First-principles data

Mn3Ni (0001) (P63/mmc) (slab thickness = 5.9 Å) was studied in DFT-r2SCAN, where its work function equals 4.6 eV.
Within DFT-r2SCAN, Ti replacing Sc (Ti_Sc) in ScGeTaO6 (P42nm) (1 of 4 replaced) is found to have a substitution energy of 1.5 eV.
Within optB88-vdW, the (0001) surface of MoIr3 (P63/mmc) (8.7 Å film) is found to have a density of states within about 0.2 eV of the Fermi level of 0.827 states/eV per atom.
Neutral antisite Ca on the Pd sublattice (Ca_Pd) in CaPdGa2Ge (I4mm) (cell size N_atoms = 25) was studied in r2SCAN+rVV10, where its density of states within about 0.4 eV of the Fermi level equals 0.268 states/eV per atom.
Within vdW-DF-cx, Br replacing Cl (Br_Cl) (2-fold site) in ICl (iodine(I) chloride) (Cm) (1 of 16 replaced) is found to have a calculated widest gap near the Fermi level of 1.913 eV and a calculated gap between filled and empty levels of 1.913 eV.
Within DFT-PBEsol, Ba2LaAu (P4mm) is found to have a calculated band gap of 0.0 eV.
Within r2SCAN+D3(BJ), a neutral S vacancy (V_S) (site 2 of 8) in Hf5S8Se2 (P3m1) (cell size N_atoms = 45) is found to have a mean outward shift of the defect site's first shell of neighbours of 0.335 Å and a largest shift of a host atom of 0.353 Å.
Within r2SCAN+D3(BJ), In replacing Al (In_Al) in Pd2Au2Al (I4/mmm) (1 of 5 replaced) is found to have a density of states within about 0.4 eV of the Fermi level of 0.289 states/eV per atom.
MgZn2SSe2 (Imm2) was studied in N12, where its calculated smallest direct gap equals 1.857 eV.
CaRuBN (P4/nmm) was studied in SCAN+rVV10, where its density of states within about 0.4 eV of the Fermi level equals 0.470 states/eV per atom.
P replacing Ge (P_Ge) in GeSi6C (R3m) (1 of 4 replaced) was studied in HISS, where its density of states within about 0.4 eV of the Fermi level equals 0.087 states/eV per atom.
Within DFT-HSE06, P replacing Ge (P_Ge) (site 8 of 11) in Ge11Si5 (Cm) (1 of 33 replaced) is found to have a calculated gap between filled and empty levels of 0.000 eV.